Computed values

Formula, Space group, Case, Theory, Theoretical energy band gap [eV]
BaCd2Pd, Cmcm, on the lattice of BaMg2Pd, DFT-r2SCAN, 0.00